| Crystal | Case | Functional | Remark | Result |
|---|---|---|---|---|
| gaseous MnCp(CO)(CNMe)⁺ | sextet, cation of: carbonyl(cyclopentadienyl)(methyl isocyanide)manganese | ωB97X-D3(BJ) | a ground state's spin is unsure | Hirshfeld charge on the Mn atom 0.42 e; Hirshfeld charge on the cyclopentadienyl ligand 0.03 e; Hirshfeld charge on the carbonyl ligand 0.19 e; Hirshfeld charge on the methyl isocyanide ligand 0.36 e; Hirshfeld spin population on the Mn atom 4.53; Hirshfeld spin population on the cyclopentadienyl ligand 0.30 |
| gaseous MnCp(CO)(N2) | name: carbonyl(cyclopentadienyl)(dinitrogen)manganese | ωB97X-D3(BJ) | a ground state's spin is unsure | Hirshfeld charge on the Mn atom 0.10 e; Hirshfeld charge on the cyclopentadienyl ligand -0.04 e; Hirshfeld charge on the carbonyl ligand -0.11 e; Hirshfeld charge on the dinitrogen ligand 0.04 e; Hirshfeld spin population on the Mn atom 1.92; Hirshfeld spin population on the cyclopentadienyl ligand 0.06 |